First-principles data

amorphous oxide with a metal composition of In:Ga:Zn = 2:1:2, 14 Ga atoms, melt-quench model no. 1, without defects
functional: r2SCAN
remark: not checked against measurements; a learned potential made the glass
mean initial-state Ga 1s binding-energy shift (of the 9 bonded to 4 O, relative to the mean of all): 0.04 eV
mean initial-state Ga 1s binding-energy shift (of the 5 bonded to 5 O, relative to the mean of all): -0.08 eV

low-density amorphous InGaZnO4 (5.53 g/cm³), 24 Ga atoms, melt-quench model no. 8, without defects
functional: r2SCAN
remark: not checked against measurements; a learned potential made the glass
mean initial-state Ga 1s binding-energy shift (of the 20 bonded to 4 O, relative to the mean of all): -0.02 eV
mean initial-state Ga 1s binding-energy shift (of the 4 bonded to 5 O, relative to the mean of all): 0.11 eV

amorphous Ga2O3, 72 Ga atoms, defect-free, quenched sample 1
functional: r2SCAN
remark: not checked against measurements; a learned potential made the glass
mean initial-state Ga 1s binding-energy shift (of the 33 bonded to 4 O, relative to the mean of all): 0.12 eV
mean initial-state Ga 1s binding-energy shift (of the 34 bonded to 5 O, relative to the mean of all): -0.06 eV
mean initial-state Ga 1s binding-energy shift (of the 5 bonded to 6 O, relative to the mean of all): -0.39 eV

amorphous oxide with a metal composition of In:Ga:Zn = 4:2:3, 16 Ga atoms, melt-quench model no. 2, without defects
functional: r2SCAN
remark: not checked against measurements; a learned potential made the glass
mean initial-state Ga 1s binding-energy shift (of the 12 bonded to 4 O, relative to the mean of all): -0.01 eV
mean initial-state Ga 1s binding-energy shift (of the 4 bonded to 5 O, relative to the mean of all): 0.04 eV

amorphous oxide with a metal composition of In:Ga:Zn = 3:1:2, 12 Ga atoms, melt-quench model no. 1, without defects
functional: r2SCAN
remark: not checked against measurements; a learned potential made the glass
mean initial-state Ga 1s binding-energy shift (of the 9 bonded to 4 O, relative to the mean of all): -0.02 eV
mean initial-state Ga 1s binding-energy shift (of the 3 bonded to 5 O, relative to the mean of all): 0.06 eV

amorphous oxide with a metal composition of In:Ga:Zn = 1:1:2, 18 Ga atoms, melt-quench model no. 2, without defects
functional: r2SCAN
remark: not checked against measurements; a learned potential made the glass
mean initial-state Ga 1s binding-energy shift (of the 16 bonded to 4 O, relative to the mean of all): 0.04 eV

amorphous In-Ga-Zn oxide (In:Ga:Zn = 1:2:1), 36 Ga atoms, defect-free, quenched sample 1
functional: r2SCAN
remark: not checked against measurements; a learned potential made the glass
mean initial-state Ga 1s binding-energy shift (of the 18 bonded to 4 O, relative to the mean of all): -0.02 eV
mean initial-state Ga 1s binding-energy shift (of the 17 bonded to 5 O, relative to the mean of all): 0.00 eV